Simulation summary

- bare amorphous InGaZnO4, surface Zn atom (bonded to 2 O, and to Ru of the adsorbate; 0.9 Å below the adsorbate-free surface's top heavy atom) beside intact adsorbed Ru(EtCp)2, coverage 0.86 per nm²: PBEsol ΔSCF on r2SCAN+rVV10 geometries (remark: its lab check passed, but had no case like this; one small patch, and a learned potential made the glass; a bond of the surface opens) Zn 2p3/2 binding energy shift relative to the substrate peak 0.46 eV
- hydroxylated wurtzite ZnO(0001), with 5.6 bridging OH per nm², surface Zn atom (bonded to 5 O; 1.2 Å below the adsorbate-free surface's top heavy atom; one of 2 alike) beside the adsorbed product of the step OH* + EtSH → SEt* + H2O, coverage 0.92 per nm²: r2SCAN ΔSCF on r2SCAN+rVV10 geometries (remark: its lab check passed, but had no case like this; the slab has an unscreened polarization field; the slab's own field lowers the top's lines by roughly 0.2 eV against the substrate's; the product may have lower forms) Zn 2p3/2 binding energy shift relative to the substrate peak 0.15 eV, Zn 2p3/2 XPS shift due to initial-state effects, measured from the substrate's own peak -0.19 eV